First-principles data

crystal & symmetry & case & functional & remark & result \\
\hline
BaMgZnGa$_{2}$ & I$\bar{4}$m2, No. 119 & - & PET-MAD-S 1.6 (machine-learned potential) & - & average volume per atom 24 Å3/atom \\
Sc$_{3}$C & R$\bar{3}$m, No. 166 & - & optB88-vdW & - & N(E) within ~0.2 eV of E$_{F}$ 1.318 states/eV per atom; mean magnitude of the group velocity on the Fermi surface 1.464 10⁵ m/s \\
Fe6Al2B & P-62m & neutral Fe vacancy (14-fold site), 27-atom cell & r²SCAN & - & N(E) within ~0.4 eV of E$_{F}$ 0.479 states/eV per atom; spin polarization ratio near the Fermi energy -48.23 %; total spin magnetic moment of the cell 41.35 μ_B; highest spin magnetic moment among all atomic sites 2.712 μ_B \\
ordered W$_{0.5}$Mo$_{0.5}$Al & P4mm, No. 99 & - & PET-OMAD-S (machine-learned potential) & - & average volume per atom 15 Å3/atom \\
thortveitite-type Sc$_{2}$Ge$_{2}$O$_{7}$ & C2/m, No. 12 & Ge-site In, on 1 of 6 sublattice sites & WC & doubtful: it includes the strain energy of another functional's geometry & substitution energy 3.3 eV \\
Nb$_{2}$SnPb$_{3}$ & Fdd2, No. 43 & - & PET-MAD-S 1.6 (machine-learned potential) & - & shear sound speed (polycrystalline) 2.067 km/s; Debye temperature derived from elastic moduli 238.0 K \\
BaAu$_{12}$ & C2/m, No. 12 & Au-site Cd (site 2 of 3), on 1 of 24 sublattice sites & TM & doubtful: it includes the strain energy of another functional's geometry & substitution energy -0.5 eV \\
BaSe2O5 & C2/c & sheet, 1 layer & HSE06+D3 & - & ionization energy 7.2 eV \\
Cu2HgGeSSe3 & Cm & Pt substituting for Cu, 1 in 8 & GAM & doubtful: it includes the strain energy of another functional's geometry & substitution energy 1.1 eV \\
A15 Nb$_{3}$Sn & Pm$\bar{3}$n, No. 223 & Sn-site Be, on 1 of 8 sublattice sites & r²SCAN & - & N(E) within ~0.4 eV of E$_{F}$ 1.094 states/eV per atom \\
LaH2Br & C2/m & - & r2SCANh & - & computed band-gap energy 3.3 eV \\
Ni$_{9}$In$_{2}$Sb & P4/mmm, No. 123 & - & r²SCAN & - & unit-cell parameter a 3.691 angstrom; unit-cell parameter c 11.09 angstrom \\